According to DFT-HSE06, Be on Ga's site next to interstitial Li in beta-Ga2O3 (space group C2/m) (charge +1, spin 1/2, on the Ga site with 4 O at a mean 1.84 Å, about Cs symmetry, nucleus: Li with 4 O at 1.78 to 1.97 Å, 1 Be at 2.34 Å and 1 Ga at 2.36 Å, part of the defect, 1.97 Å from the atom with the most spin) has a ⁷Li principal hyperfine coupling constant of smallest magnitude of 3.43 MHz, a ⁷Li principal hyperfine coupling constant of intermediate magnitude of -4.84 MHz and a largest-magnitude principal value of the ⁷Li hyperfine tensor of -5.44 MHz.